{"formula": "orthorhombic VZr3CN", "sg": "Imm2", "case": "cell parameters taken from Ti3VCN", "xc": "DFT-r2SCAN", "mean NN distance [Å]": 2.042, "⟨d⟩ from the Zr site to its 3 NNs [Å]": 2.104}
{"formula": "monoclinic NbPbP2O8", "sg": "C2/m", "case": "cell parameters taken from BaNbP2O8", "xc": "DFT-r2SCAN", "mean NN distance [Å]": 1.672, "⟨d⟩ from the Pb site to its 6 NNs [Å]": 2.751}
{"formula": "FePt2Ni", "sg": "P4/mmm", "case": "-2.25% uniaxial strain along [001], other dimensions held", "xc": "DFT-r2SCAN", "mean NN distance [Å]": 2.623, "shortest center-to-vertex distance in the Ni coordination polyhedron [Å]": 2.623, "longest center-to-vertex distance in the Ni coordination polyhedron [Å]": 2.726}
{"formula": "tetragonal Al4NPAs2", "sg": "P-4m2", "case": "cell parameters taken from Ga4NPAs2", "xc": "DFT-r2SCAN", "mean NN distance [Å]": 2.266, "avg. 1NN shell distance (Al site) [Å]": 2.282}
{"formula": "B1 AlN", "case": "+2.4% biaxial (001) strain at constant perpendicular cell length", "xc": "DFT-r2SCAN", "mean NN distance [Å]": 2.017, "shortest center-to-vertex distance in the Al coordination polyhedron [Å]": 2.017, "longest center-to-vertex distance in the Al coordination polyhedron [Å]": 2.065}
{"formula": "tetragonal TiNbC2", "sg": "P4/mmm", "case": "cell parameters taken from ZrTiC2", "xc": "DFT-r2SCAN", "mean NN distance [Å]": 2.264, "⟨d⟩ from the Nb site to its 6 NNs [Å]": 2.271}
{"formula": "monoclinic InPt2F8", "sg": "C2/m", "case": "+3% biaxial (010) strain at constant perpendicular cell length", "xc": "DFT-r2SCAN", "mean NN distance [Å]": 1.986, "shortest center-to-vertex distance in the Pt coordination polyhedron [Å]": 1.929, "longest center-to-vertex distance in the Pt coordination polyhedron [Å]": 2.051}
{"formula": "trigonal Sc3N2", "sg": "P-3m1", "case": "+1.5% biaxial (0001) strain at constant perpendicular cell length", "xc": "DFT-r2SCAN", "mean NN distance [Å]": 2.216, "shortest center-to-vertex distance in the Sc coordination polyhedron [Å]": 2.193, "longest center-to-vertex distance in the Sc coordination polyhedron [Å]": 2.311}
{"formula": "rhombohedral ZnMg3Se2Te2", "sg": "R3m", "case": "cell parameters taken from Cd3ZnSe2Te2", "xc": "DFT-r2SCAN", "mean NN distance [Å]": 2.656, "⟨d⟩ from the Mg site to its 4 NNs [Å]": 2.704}
{"formula": "cubic AuLa2Ge", "sg": "Fm-3m", "case": "cell parameters taken from La2ZnGe", "xc": "DFT-r2SCAN", "mean NN distance [Å]": 3.243, "⟨d⟩ from the Au site to its 8 NNs [Å]": 3.243}
{"formula": "Sr2AuAs", "sg": "R-3m", "case": "on the lattice of Sr2AuP", "xc": "DFT-r2SCAN", "mean NN distance [Å]": 3.108, "⟨d⟩ from the As site to its 6 NNs [Å]": 3.052}
{"formula": "MgCdSnS3", "sg": "P3m1", "case": "+1% biaxial strain in the (11-20) plane, other dimensions held", "xc": "DFT-HSE06", "mean NN distance [Å]": 2.727, "shortest center-to-vertex distance in the Mg coordination polyhedron [Å]": 2.657, "longest center-to-vertex distance in the Mg coordination polyhedron [Å]": 2.702}
{"formula": "Cs2HgI", "sg": "Cmcm", "case": "on the lattice of Cs2HgBr", "xc": "DFT-r2SCAN", "mean NN distance [Å]": 3.562, "⟨d⟩ from the I site to its 6 NNs [Å]": 3.761}
{"formula": "ZrSSe", "sg": "Pmn21", "case": "on the lattice of TiSSe", "xc": "r²SCAN+rVV10", "mean NN distance [Å]": 2.544, "⟨d⟩ from the Zr site to its 6 NNs [Å]": 2.572}
{"formula": "CaMo2O5", "sg": "Pmmn", "case": "on the lattice of CaV2O5", "xc": "DFT-PBEsol", "mean NN distance [Å]": 1.914, "avg. 1NN shell distance (Mo site) [Å]": 1.768}
{"formula": "cubic TaAlO4", "sg": "F-43m", "case": "cell parameters taken from AlVO4", "xc": "DFT-HSE06", "mean NN distance [Å]": 1.674, "⟨d⟩ from the Ta site to its 4 NNs [Å]": 1.778}